Calculated properties

Calculations on a (010)-oriented monoclinic Ga2AlInP4 surface (Cm) (film 4.0 angstroms in thickness) with HSE06@PBE yield an electron affinity of 3.45 eV.

With DFT-PBE, we obtain for a (11-20)-oriented rhombohedral Bi2Ni2TiMg surface (R3m) (film 6.4 angstroms in thickness) a work function of 3.91 eV.